Computed values

zinc blende GaP, complex of a tellurium-on-phosphorus substitution and a phosphorus monovacancy, charge 0, atom: P with 4 Ga at 2.34 to 2.36 Å, 3.9 Å from the defect / HSE06 ΔSCF on r²SCAN geometries (remark: such values missed their lab check, which had only other elements; one k-point can split like atoms by about 0.3 eV) / E_B(P 2p) − E_B(P 2p, perfect crystal): -0.19 eV
the reaction CCHCHCHCCHCHC* → CHCHCHC* + CCHCHC* on Rh(111) precovered with 6.0 O per nm², 1.01 nm² cell / rev-vdW-DF2 (remark: the layer rearranges into a higher form than its reference, and a lower one may exist) / ΔZPE‡ (forward): -0.08 eV